[PET-MAD-S 1.6+D3(BJ) (machine-learned potential)] Sb2Se2Te (R3m), As substituting for Sb (next to 3 Se and 3 Te), 1 in 14: substitutional energy = 0.4 eV
[GGA-PBEsol] Ca6HfO8 (Fm-3m, #225): calculated band gap = 4.1 eV
[PBEsol+DMFT] Ti5O2 (C2/c, #15), (001) slab, film thickness 5.4 Å: calculated band gap = 0.0 eV
[HSE] K2SbBr5 (C2, #5), (100) slab, film thickness 11.8 Å: calculated E_g^dir = 3.107 eV
[LDA+U] Ca3UO6 (R-3, #148), Cu_{Ca}, 1 of 12 replaced: calculated max. energy gap near E_F = 1.908 eV, calculated occupied-unoccupied gap = 0.666 eV
[GGA-PBEsol] Heusler ScCu2Al: atomic volume = 14 Å3/atom
[r2SCAN-L] Ru2CoNiAl4 (Cmmm, #65): N(E) within ~0.4 eV of E_F = 0.342 states/eV per atom
[HSE] Cu2In2S3Te (C2, #5), Zn_{Cu}, 1 of 8 replaced: calculated max. energy gap near E_F = 0.960 eV, calculated occupied-unoccupied gap = 0.000 eV